Simulation summary

Crystal & Space group & Case & Theory & Remark & Result \\
\hline
bare GaAs(110) & - & etch step (*As)2(*AsH)GaCl → the surface without it + GaCl(g) (GaCl leaving; once the site has reacted with 1 HCl), 1.35 nm² cell & rev-vdW-DF2//r²SCAN+rVV10 & not checked against measurements; it's only for a move to another site & energy change to the adsorbed products prior to desorption 1.26 eV \\
a Ga vacancy with added H near the interface of Si3N4 on the polar faces of Al0.25Ga0.75N & - & 3.2 Å into the Al0.25Ga0.75N from interface 1, the metal face, (0001), of Al0.25Ga0.75N against Si3N4 & r²SCAN & one site in one model; this method missed its lab check & nitrogen-hydrogen bond length, charge state -2 1.030 Å; harmonic N-H stretch wavenumber, charge state -2 3285 1/cm; anharmonic ν̃(N–H) stretch, charge state -2 3110 1/cm; harmonic N-D stretch wavenumber at charge state -2 2400 1/cm; anharmonic N-D stretch wavenumber at charge state -2 2307 1/cm \\
tetragonal P42/nmc Hf$_{0.5}$Zr$_{0.5}$O$_2$ with La substituting 6.25% of the cation sites and H substituting 3.12% of the anion sites & - & 0 GPa, Hf$_{15}$Zr$_{15}$La$_2$O$_{62}$H$_2$ quasirandom supercell, single configuration & r²SCAN+rVV10 & - & mean Born dynamical charge of La 4.18 e; mean Born dynamical charge of Hf 5.28 e; mean Born dynamical charge of Zr 5.36 e; mean Born dynamical charge of O -2.68 e; mean Born dynamical charge of H -0.96 e \\
hexagonal La$_2$O$_3$ & - & complex formed by substitutional strontium on the lanthanum site and a hydrogen interstitial, charge -1, spin 1/2, about Cs symmetry, nucleus: La with 7 O at 2.32 to 2.77 Å, 4.78 Å from the atom with the most spin, mean of 2 alike & DD-PBE0 on HSE06 geometries & this charge is never the stable one & atomic spin population (Voronoi partitioning) 0.004 electrons \\
hydroxylated m-HfO$_2$(001) with 7.6 bridging OH/nm² & - & band of the Hf-O stretch of O bonded to Hf and Mo (mixed with the antisymmetric Hf-O stretch of OH bonded to two Hf; one mode per cell) at the reacting site after the step O-H* + MoO2Cl2 → O-MoO2Cl* + HCl, slab model with a cell area of 1.1 nm² & r²SCAN+rVV10 & such values missed their lab check in r2SCAN+rVV10; the product may have lower forms; less sure, as it couples to atoms that were held & harmonic normal-mode frequency 420 1/cm; harmonic freq. (deuterated, H → D) 412 1/cm \\
a-Si:H with C_H = 10 at.% (simulation cell: H$_{12}$Si$_{108}$) & - & reaction Si-H + H2S → Si-SH + H2 of one molecule with one Si-H bond, minimum over the sampled bonds of this type & r²SCAN on r²SCAN+rVV10 geometries & barely checked against measurements; a learned potential made the glass; some cells of the glass have a lower form; probably about 0.2 eV too low, to judge by coupled cluster on molecules; a higher saddle may lie on the way; the gap nearly closes, so one determinant may be unreliable & energy of the transition state with respect to the separated reactants (free molecule and glass) 1.22 eV \\
In-Ga-Zn oxide (amorphous, 1:3:2 metal atomic ratio) & - & Ga atom (bonded to 5 O; to 4 O without the defect; 3.17 Å from the defect) at an O vacancy (charge +2; the missing O was bonded to 2 Ga and 1 Zn; nearest metals Ga at 1.9 Å, Zn at 2.1 Å, Ga at 2.6 Å, Ga at 3.2 Å and Zn at 3.3 Å) & r²SCAN & such values missed their lab check; a learned potential made the glass & ⁷¹Ga NMR quadrupolar coupling parameter C_Q -27.7 MHz; EFG asymmetry parameter η 0.46 \\
an intermediate of the gas-phase silylation Ir(hfac)(CO)2 + SiH4 → Ir(SiH3)(CO)2 + Hhfac & - & singlet, whose only reacting bonds are the old Ir-O and the new Ir-Si; Hhfac: hexafluoroacetylacetone (enol), hfac: hexafluoroacetylacetonate & ωB97M-V//ωB97X-D3(BJ) & not checked against measurements & enthalpy at 298 K with respect to the infinitely separated reactants -44.0 kJ mol⁻¹ \\
Ge diffusion along the (10$\bar{1}$2)[1$\bar{2}$10] symmetric tilt grain boundary in hcp Ru & - & - & RPBE & the same calculation in r2SCAN missed its lab check & segregation energy relative to the most stable site in bulk Ru (negative = favourable) -0.75 eV \\
orthorhombic LuAlSi & Cmcm, orthorhombic & - & TASK & not checked against measurements & specific Sharvin conductance, (001) plane 0.367 ×10¹⁵ S/m²; specific Sharvin conductance, (100) plane 0.513 ×10¹⁵ S/m²; specific Sharvin conductance, (010) plane 0.275 ×10¹⁵ S/m²; specific Sharvin conductance, (110) plane 0.487 ×10¹⁵ S/m²; specific Sharvin conductance, (101) plane 0.462 ×10¹⁵ S/m²; specific Sharvin conductance, (011) plane 0.357 ×10¹⁵ S/m² \\
H-terminated Si(110) (initially one H per surface Si) with 7.2 H atoms per nm² replaced by F & - & recoil ejection of SiF from the surface, COM kick to SiF along the outward normal, 3 Si-Si bonds to slab, group's Si at depth 1.33 Å from topmost atom, A$_{cell}$ = 1.25 nm², T = 0 K & r²SCAN & Bader's method divides the host's own bonds unreliably & net Bader charge of the kicked silicon atom prior to recoil 0.81 e; pre-recoil average Bader net charge of the silicon atoms bonded to it 0.54 e \\
cubic TiC & Fm$\bar{3}$m, cubic & interstitial fluorine (F$_{\mathrm{i}}$) diffusion, resting state: F_C + kicked-out C & RPBE on rescaled r²SCAN geometries & not checked against measurements; a lower path may have been missed & activation barrier for 3D migration neglecting zero-point vibrational energy 3.98 eV; energy barrier to diffusion in 3D with zero-point vibrational energy from r2SCAN 3.98 eV \\
cubic In$_2$O$_3$ (Ia-3) doped with 1.9×10²¹ cm⁻³ P (6.25% of the In sites) & - & neutral periodic dopants (6 O neighbours), undoped r2SCAN lattice, 2 site symmetry & r²SCAN & the same calculation in HSE06 missed its lab check; the host is distorted throughout the cell & SOC-induced change in the optical effective mass (undoped host, rigid-band approximation, same electron concentration) 0.0 % \\
beta-Ga2O3 & C2/m & S on O's site next to Zn on Ga's site, charge 0, spin 1/2, on the Ga site with 4 O at a mean 1.84 Å and the O site with 3 Ga at a mean 1.91 Å, about Cs symmetry, nucleus: Zn with 3 O at 1.87 to 1.89 Å and 1 S at 2.31 Å, part of the defect, 2.31 Å from the atom with the most spin & PBEsol on HSE06 geometries & this charge is never the stable one & zinc-67 nuclear quadrupole coupling constant (NQCC) 41.8 MHz; atomic spin population (Voronoi partitioning) 0.031 electrons \\
Pd on Hf's site in amorphous Hf41Si11N48 & - & mean over sites & PBEsol on r²SCAN geometries & not checked against measurements; a learned potential made the glass; other atoms move most in some hops; some hops don't start from their lowest state; sites were chosen for an easy hop of the host's atom & migration barrier into a neighboring Hf vacancy 0.98 eV \\
amorphous Y2Si2O7 & - & one H2 molecule, at one cell's bottleneck, in a ring of 3 Y and 3 O atoms, centred 1.86 Å from the nearest atom of the undisturbed glass, closest contact H to O 1.86 Å & rev-vdW-DF2 on r²SCAN+rVV10 geometries & not checked against measurements; a learned potential made the glass; bonds of the glass change; a lower path may be missing & permeation barrier (highest point on the lowest-barrier path through the glass, relative to the free gas) 1.52 eV; migration barrier from the lowest-energy site to the highest saddle point on the most favorable path through the glass 1.56 eV \\
reaction NH$_3$(a) + I(a) → NH$_2$(a) + HI(a) on Sc/Si-terminated (010) ScSi (axis setting c < a < b) & - & - & rev-vdW-DF2 & this method missed its lab check; a lower path, on which other bonds change too, may exist & barrier height from the separately adsorbed reactants 2.26 eV \\
amorphous InGaZnO$_4$ with 6.9 OH groups/nm² & - & Cl atom (in BClHO; bonded to B; accepting an H bond from O) of the adsorbed product of the step O-BCl2* + H2O → O-BCl(OH)* + HCl (earlier: BCl3 binds at O-H and loses Cl as HCl), adsorbate coverage of 0.86 per nm² & r²SCAN ΔSCF on r²SCAN+rVV10 geometries & not checked against measurements; one small patch, and a learned potential made the glass; the surface is metastable, as it has a lower form; the product may have lower forms & E$_B$(Cl 2p3/2) − E$_B$(Cl 2p3/2, Cl bonded to B in BCl$_3$ gas) -2.58 eV; initial-state contribution to the Cl 2p3/2 core-level shift relative to Cl bonded to B in gas-phase BCl$_3$ -1.46 eV; final-state contribution to the Cl 2p3/2 core-level shift relative to Cl bonded to B in gas-phase BCl$_3$ -1.12 eV \\
α-cristobalite SiO2(101) with 4.9 single silanols per nm² & - & reaction O-AlBr2* + NH3 → O-AlBr(NH2)* + HBr (co-reactant's ligand exchange; following O-H* + AlBr3 → O-AlBr2* + HBr; the grafted Al is bonded to one O and one OH of the surface), 1.63 nm² cell & r²SCAN+rVV10 & the saddle covers only part of the step; the saddle may be that of another motion & zero-point energy correction to the activation barrier from the adsorbed state -0.12 eV; ZPE contribution to the barrier height measured from the separated reactants -0.01 eV \\
In-Ga-Zn oxide (amorphous, 1:3:6 metal atomic ratio) & - & O atom (bonded to 1 In, 1 Ga and 2 Zn; to 1 In, 1 Ga and 1 Zn without the defect; 3.65 Å from the defect) at an O vacancy with one H 3.6 Å away (charge -1; as H on metal; the missing O was bonded to 4 Zn; the metals nearest to the vacant site are Zn at 1.6 Å, In at 1.6 Å, Zn at 1.9 Å, Zn at 3.3 Å and Zn at 3.5 Å) & r²SCAN & not checked against measurements; a learned potential made the glass; metals trap two of the electrons, and in HSE06 such forms are almost never as stable as charge +1; without the cell's charged background, about 0.2 eV higher per unit of positive charge; with the core hole its sign may differ & O 1s binding energy shift without final-state effects, relative to the O average in the defect-free film -0.24 eV; ΔE$_B$(O 1s, initial state) with respect to the same site in the defect-free cell 0.12 eV \\
hydrogen-passivated Si$_{0.5}$Ge$_{0.5}$(100)-2×1 surface with a single H bonded to every dimer atom & - & etch step (*GeH)(*Si)2SiH + Cl2(g) → (*Si)2SiHCl + *GeHCl (Cl2 breaking the Si-Ge dimer bond), Si site, nearest neighbors before the step: H 1.49 Å, Si 2.35 Å, Si 2.36 Å, Ge 2.46 Å, bond broken: 2.46 Å, cell area: 1.22 nm² & r²SCAN+rVV10 & one random arrangement of the alloy & ZPE correction to the activation energy from the adsorbed state 0.00 eV; zero-point vibrational energy (ZPVE) contribution to the transition state energy relative to isolated reactants 0.00 eV; ΔZPE_ads (before reaction) 0 eV \\
SiO2 on the polar faces of 4H-SiC & - & C atom (bonded to 1 C at 1.58 Å and 3 Si at 1.91 to 1.95 Å; 1.7 Å from the defect's centre; 3.2 Å into the 4H-SiC from the interface at the C face (000-1) of 4H-SiC) at a Si vacancy (charge +1; spin moment 1 μB; 3.8 Å into the 4H-SiC from the interface at the C face (000-1) of 4H-SiC) in a stack & r²SCAN ΔSCF on HSE06 geometries & atoms' shifts narrowly missed their lab check; one small model of the interface; the mean of any spin-split line; atoms move off their sites & C 1s chemical shift relative to the same atom in the absence of the defect 1.10 eV \\
missing O atom near the interface of noncrystalline SiO$_2$ with the β-Ga$_2$O$_3$($\bar{2}$01) surface & - & 0.9 Å into the β-Ga$_2$O$_3$ layer from interface 2, site with 3 gallium neighbours & HSE & one site in one model; a metastable level; this method missed its lab check & (+1/0) charge-state transition level above the valence-band edge of β-Ga$_2$O$_3$ 1.92 eV; transition level below conduction band of β-Ga2O3 (+1/0) 2.28 eV; +1/0 CTL referenced to the VBM of amorphous SiO$_2$ 2.28 eV; (+1/0) charge transition level below the CBM of amorphous SiO$_2$ 5.19 eV \\
gaseous Y(NMe2)3 & - & name: tris(dimethylamido)yttrium & binary-encounter-Bethe (BEB) theory on Hartree-Fock orbitals with an ωB97M-V threshold & not checked against measurements & electron collisional ionisation rate coefficient in a Maxwellian plasma with kT_e = 2 eV 1.2e-15 m³/s; electron collisional ionisation rate coefficient in a Maxwellian plasma with kT_e = 3 eV 7.6e-15 m³/s; electron collisional ionisation rate coefficient in a Maxwellian plasma with kT_e = 5 eV 4.2e-14 m³/s; electron collisional ionisation rate coefficient in a Maxwellian plasma with kT_e = 10 eV 2e-13 m³/s \\